According to mBEEF, a Rh atom occupying a Si lattice site (RhSi) in chalcopyrite cadmium silicon arsenide (substituted fraction x = 1/8) (remark: doubtful) has a net spin magnetization integrated over the cell of 1 μB and a maximum local spin moment of 0.388 μB.
According to r2SCAN, a neutral La vacancy (site 2 of 2) in La3ScO6 (Amm2) (30-atom cell) has a maximum local spin moment of 0.585 μB.
At the DD-RSH-CAM level, HfZr3Pt4Ga2Bi2 (C2, #5) shows a calculated VBM–CBM gap of 1.0 eV.
According to HSEsol, the RhAsTe(001) surface (P213, #198) (t_film = 15.4 Å) has a VBM depth below vacuum of 5.3 eV.
At the MACE-MPA-0 (machine-learned potential) level, Sn substituting for In in TiVInC (P-3m1) (1 in 8) shows a substitution energy E_sub of 0.0 eV.
At the HSE06 level, the (100) surface of zirconium titanium nitride (ZrTi3N4) (I4/mmm, #139) (t_film = 8.6 Å) shows a work function of 2.3 eV.
According to r2SCAN, Na substituting for Ca in scheelite-type CaMoO4 (I41/a) (1 in 8) has a substitution energy E_sub of 5.9 eV.
At the MACE-MPA-0 (machine-learned potential) level, intermetallic ZrIr5 (P2/m, #10) shows a mean atomic volume of 15 A^3/atom.
At the HSE06 level, the (001) surface of Ta5W6Mo (Immm) (20.3 Å film) shows a work function of 4.9 eV.
At the HISS level, KCO2H (Cmcm, #63) shows a calculated Eg^dir of 6.983 eV.
According to PBEsol, a Eu atom occupying a Ca lattice site (EuCa) in intermetallic CaLaAuCu (F-43m, #216) (substituted fraction x = 1/8) has a substitution energy E_sub of 0.0 eV.
At the HSE06 level, a K atom occupying a Ba lattice site (KBa) in intermetallic BaMg2AuAg (I4mm, #107) (substituted fraction x = 1/5) shows an electronic DOS in a window of about ±0.4 eV centered on the Fermi energy of 0.437 states/eV per atom.